Computed values

Task: estimate the r2SCAN+rVV10 result for AgPt5 [P4/mmm].
Answer: density of states within about 0.2 eV of the Fermi level 1.344 states/eV per atom

Task: estimate the AM05 result for CuNiPd2Sn4 [C2/m].
Answer: density of states within about 0.2 eV of the Fermi level 0.470 states/eV per atom

Task: estimate the DFT-r2SCAN result for Cu8Ga [I4/mmm] (uniaxial ε_[001] = +2%, ε_⊥ = 0).
Answer: density of states within about 0.2 eV of the Fermi level 0.309 states/eV per atom, energy relative to the unstrained cell 2.298 meV/atom and uniaxial stress, positive in tension 3.450 GPa

Q: What does rVV10 give for PtS4Ta [P2/m] (P = 2 GPa)?
A: The density of states within about 0.2 eV of the Fermi level is 0.580 states/eV per atom.

Task: estimate the rev-vdW-DF2 result for SrAlGe [P-6m2].
Answer: density of states within about 0.2 eV of the Fermi level 0.414 states/eV per atom and mean Fermi velocity 6.037 10⁵ m/s

Q: What does HSE12s give for Hf4TiMo [Amm2] (at 2 GPa)?
A: The density of states within about 0.2 eV of the Fermi level is 0.787 states/eV per atom.

Task: estimate the WC result for HfTe2 (hafnium(IV) telluride) [P-3m1].
Answer: density of states within about 0.2 eV of the Fermi level 0.311 states/eV per atom and mean Fermi velocity 5.088 10⁵ m/s

Q: What does BLYP give for FeNbTa2Zr2 [C2/m] (remark: doubtful: the average over energy may be far from the value at the Fermi level itself, and can even change the other way)?
A: The density of states within about 0.2 eV of the Fermi level is 0.911 states/eV per atom.

Task: estimate the DFT-PBEsol result for In5N2Sb3 [Imm2] ([010] axis strained uniaxially by +1.6%).
Answer: density of states within about 0.2 eV of the Fermi level 0.269 states/eV per atom, energy relative to the unstrained cell 1.853 meV/atom and uniaxial stress, positive in tension 1.632 GPa

Task: estimate the DFT-r2SCAN result for AgCuNi [Imma] (P = 4.5 GPa).
Answer: density of states within about 0.2 eV of the Fermi level 0.673 states/eV per atom

Q: What does DFT-PBEsol give for OP3TaY2 [Immm]?
A: The density of states within about 0.2 eV of the Fermi level is 0.138 states/eV per atom, the shear modulus (Hill average) is 48.46 GPa, the Young's modulus (Hill average) is 128.0 GPa, the Poisson's ratio (Hill average) is 0.321, the longitudinal speed of sound in a polycrystal is 5.652 km/s and the transverse speed of sound in a polycrystal is 2.903 km/s.

Task: estimate the MS-B86bl result for GaPtTi [P63/mmc].
Answer: density of states within about 0.2 eV of the Fermi level 0.572 states/eV per atom

Q: What does HSEsol+SOC give for KrF2 (krypton(II) fluoride) [Fm-3m] (P = 4 GPa) (remark: doubtful: a missing or small moment may come from starting with too little spin, or none)?
A: The density of states within about 0.2 eV of the Fermi level is 1.457 states/eV per atom and the mean Fermi velocity is 0.917 10⁵ m/s.

Task: estimate the mBEEF result for Pb3Y [Pm-3m] (with the lattice vectors of CaPb3) (remark: doubtful).
Answer: density of states within about 0.2 eV of the Fermi level 0.511 states/eV per atom and mean Fermi velocity 6.437 10⁵ m/s

Q: What does DFT-r2SCAN give for AgAl5NbW2 [C2] ((100) biaxial strain, ε = +1%)?
A: The density of states within about 0.2 eV of the Fermi level is 0.505 states/eV per atom, the energy relative to the unstrained cell is 1.710 meV/atom and the mean in-plane stress, positive in tension is 1.730 GPa.

Task: estimate the DFT-PBEsol result for DyPbPt [F-43m] (remark: not the ground state).
Answer: density of states within about 0.2 eV of the Fermi level 3.562 states/eV per atom, mean Fermi velocity 0.910 10⁵ m/s, spin polarisation near the Fermi level -70.38 % and largest spin moment on one atom 4.775 μB